{"formula": "bare Si(100) p(2×2) surface with tilted dimers", "case": "surface Si atom (bonded to 3 Si, and to Cl of the adsorbate; 0.4 Å below the adsorbate-free surface's top heavy atom) beside intact adsorbed AlMe2Cl, at a coverage of 0.85/nm²", "xc": "r2SCAN+rVV10", "remark": "partly dissociated, with a bond stretched by over 18%; at best metastable, as a reacted form is lower", "min. Si-Si bond distance [Å]": 2.35, "d_max(Si–Si) [Å]": 2.40, "distance from surface Si to the bonded Cl atom of the adsorbate [Å]": 2.20}